{"compound": "La2Cu5PdAl", "space_group": "Cm", "method": "GGA-PBEsol", "remark": "doubtful: the cell and its end members may not have kept one structure", "ΔH_mix relative to La₂Pd₆Al (P3̄m1) and La₂Cu₆Al (P3̄m1) [meV per atom]": 8.381}